Calculated properties

Rb2LiInI6 (space group Fm-3m) / hybrid DFT (HSE06) / calculated bandgap: 1.29 eV